DFT results

Formula  Space group  Method  Calculated band gap [eV]  lab value
MnCrO4  Cmmm  DFT (PBE)  0.00  -
Th2ZrO6  Fmm2, #42  hybrid DFT (HSE06)  5.07  -
BaP2N4  Imm2, #44  hybrid DFT (HSE06)  5.07  -
K2Ag2IrO4  C2/m, #12  DFT (r2SCAN)  1.02  -
Lu2VW2Si4  P21/c, #14  DFT (PBE)  0.00  -
K2CuAuCl6  I4/mmm, #139  HSE06 with spin-orbit coupling  0.56  -
A15 V3Pd  Pm-3n, #223  DFT (PBE)  0.00  band gap 0 eV (A15, a metal, no gap)
Li7Ag2Bi3  Imm2, #44  hybrid DFT (HSE06)  0.16  -
Gd2NCl2F  P-4m2, #115  DFT (PBE)  1.37  -
Cu2SnBr6  R-3, #148  hybrid DFT (HSE06)  1.41  -
Cs2P4O11  C2  DD-r2SCANH with spin-orbit coupling  10.03  -
MgZnGe2P4  I-4, #82  r2SCANh  2.07  -